Computed values

La4RuPt (C2/c)
functional: r²SCAN
states at the Fermi level per eV per atom of its element (La 5d): 0.99
states at the Fermi level per eV per atom of its element (La 4f): 0.091
states at the Fermi level per eV per atom of its element (Ru 4d): 0.25
states at the Fermi level per eV per atom of its element (Pt 5d): 0.085

KInS2 (C2/c)
functional: r2SCAN+rVV10
bulk over shear modulus: 3.42
longitudinal sound speed: 3.53 km/s
transverse sound speed: 1.62 km/s
mean sound speed: 1.82 km/s
Debye temperature: 179 K
minimum lattice thermal conductivity: 0.41 W/(m K)

Ag2CdSe4Si (I-42m)
functional: r2SCAN+rVV10
electrons per atom (filled shells, Ag 4d): 9.9
band centre from the valence band top (filled shells, Ag 4d): -3.35 eV
electrons per atom (filled shells, Cd 4d): 10
band centre from the valence band top (filled shells, Cd 4d): -8.63 eV
electrons per atom (filled shells, Si 3p): 2.2
electrons per atom (filled shells, Se 4p): 4.8

CeN4Pu2U (P2/m)
functional: r²SCAN
nearest neighbours (U–N): 2.34 Å
nearest neighbours (Ce–N): 2.48 Å
nearest neighbours (Pu–N): 2.48 Å

Ca2Mg2N4Pu (C2/m)
functional: r²SCAN
net moment: 0.00 μB per atom

Ba3Ga8Pd3 (Immm)
functional: r²SCAN
interband ε2 (3 eV): 13
interband ε2 (5 eV): 6.0

Na3P4 (R-3c)
functional: r2SCAN shifted to the HSE06 gap
refractive index at long wavelengths: 2.53
electronic permittivity: 6.43
refractive index at 589 nm: 2.89
birefringence at long wavelengths: 0.334
birefringence at 589 nm: 0.508
onset of direct absorption at 1 per μm: 2.33 eV

Mg2Ga2Al3 (C2/m)
functional: r²SCAN
energy of formation: -0.05 eV per atom

Sr2Ca3 (Fdd2)
functional: r²SCAN
nearest neighbours (Sr–Ca): 3.88 Å
nearest neighbours (Ca–Ca): 3.93 Å

IrO4PbTl (Imma)
functional: r²SCAN
states at the Fermi level: 0.11 per eV per atom

CaAg2Ge2 (P4/nmm)
functional: r²SCAN
states at the Fermi level: 0.36 per eV per atom

AlLi4MnO6 (C2)
functional: r2SCAN+U
states at the Fermi level per eV per atom of its element (Mn 3d): 0.48
states at the Fermi level per eV per atom of its element (Al 3p): 0.005
states at the Fermi level per eV per atom of its element (O 2p): 0.69

spinel Sc2Te4Zn
functional: r2SCAN+rVV10
bulk modulus: 54 GPa

Ba2BiS5Sc (Cmc21)
functional: r2SCAN+rVV10
mean electron mass: 1.10 electron masses

Cl5K2MoO (I4mm)
functional: r2SCAN+U+rVV10
nearest neighbours (Mo–O): 1.68 Å
nearest neighbours (Mo–Cl): 2.41 Å
nearest neighbours (K–Cl): 3.35 Å

AuC2Ta3 (P63/mmc)
functional: r²SCAN
electrons per atom (filled shells, Ta 5d): 3.8
band centre from the Fermi level (filled shells, Ta 5d): -4.19 eV
electrons per atom (filled shells, Au 5d): 9.5
band centre from the Fermi level (filled shells, Au 5d): -4.89 eV
electrons per atom (filled shells, C 2p): 3.3
band centre from the Fermi level (filled shells, C 2p): -5.36 eV

CaAg3O(PO4)3 (P21/m)
functional: r²SCAN
mean Bader basin volume (Ag): 14.1 Å³
mean Bader basin volume (Ca): 12.4 Å³
mean Bader basin volume (P): 2.9 Å³
mean Bader basin volume (O): 14.8 Å³

C4H10Cl2FeN2 (C2/c)
functional: r2SCAN+rVV10
mean Bader basin volume (N): 10.2 Å³
mean Bader basin volume (H): 5.7 Å³
mean Bader basin volume (Fe): 10.9 Å³
mean Bader basin volume (C): 7.6 Å³
mean Bader basin volume (Cl): 28.9 Å³

AuPoRb (Pmma)
functional: r2SCAN+rVV10
elastic constant (C11): 37.2 GPa
elastic constant (C12): 11.3 GPa
elastic constant (C13): 20.2 GPa
elastic constant (C22): 26.6 GPa
elastic constant (C23): 7.9 GPa
elastic constant (C33): 32.1 GPa

CuGa3Pd4Y2 (P-4m2)
functional: r²SCAN
width of hyperbolic range: 0.00 eV
mean interband ε2 from 800 to 2500 nm: 43

Ca3Ga2InMg3 (P-62m)
functional: r²SCAN
wavelength (dip in reflectance): 540 nm
reflectance (dip in reflectance): 59 %

Cl2FRb3 (Immm)
functional: r2SCAN+rVV10 shifted to the HSE06 gap
refractive index at long wavelengths: 1.53
electronic permittivity: 2.33
refractive index at 589 nm: 1.54
birefringence at long wavelengths: 0.009
birefringence at 589 nm: 0.010
Abbe number: 56

CaGe2Ir2 (I4/mmm)
functional: r²SCAN
resistivity times mean free path along worst axis: 22.9 ×10⁻¹⁶ Ω m²

As2PPd8 (C2/m)
functional: r²SCAN
colour CIELAB (L*): 78
colour CIELAB (a*): 2
colour CIELAB (b*): 7
colour CIELAB (C*): 7